Computed values

wurtzite AlN, Li$_{Al}$, charge -2, atom: N with 3 Al at 1.81 to 1.82 Å and 1 Li at 2.02 Å, 2.0 Å from the defect / HSE06 ΔSCF on r2SCAN geometries (remark: such values missed their lab check) / ΔBE(N 1s) vs. defect-free bulk -2.16 eV
(101) face of alpha-cristobalite SiO$_{2}$ carrying 4.9 hydroxyls per square nanometre as single silanols, N atom (in C6H19HfN4; bonded to H, N and Hf; accepting an H bond from O) of the adsorbed product of the step O-Hf(NEtMe)3* + N2H4 → O-Hf(NEtMe)2(NHNH2)* + HNEtMe (earlier: Hf(NEtMe)4 binds at O-H and loses NEtMe as HNEtMe), areal coverage of 0.61 per square nanometer / PBEsol ΔSCF on r2SCAN+rVV10 geometries (remark: not checked against measurements; the product may have lower forms) / BE(N 1s) − BE(N 1s, N bonded to 2 H and N in N$_{2}$H$_{4}$ gas) -1.42 eV
nitrided 4H-SiC(11$\bar{2}$0)/SiO$_{2}$ stack, N atom (bonded to 3 Si at 1.76 to 1.78 Å; 1.8 Å from the defect's centre; 0.9 Å into the 4H-SiC from the interface) at a Si dangling bond (backed by two C and one N) (charge 0; spin moment 1 μB; 0.7 Å into the 4H-SiC from the interface) in a stack / HSE06 ΔSCF (remark: atoms' shifts narrowly missed their lab check; one small model of the interface; the mean of any spin-split line) / N 1s core-level shift (CLS) referenced to the same atom in the defect-free cell -0.02 eV
Si$_{3}$N$_{4}$-on-silicon system with (001) substrate orientation, N atom (bonded to 3 Si at 1.74 to 1.76 Å; 5.9 Å from the defect's centre; 0.8 Å into the amorphous Si3N4 from the interface) at a Si vacancy with added 2 H (charge -1; spin moment 1 μB; 4.3 Å into the Si from the interface) in a stack / PBEsol ΔSCF on HSE06 geometries (remark: atoms' shifts narrowly missed their lab check; one small model of the interface; the mean of any spin-split line) / N 1s core-level shift (CLS) referenced to the same atom in the defect-free cell -0.26 eV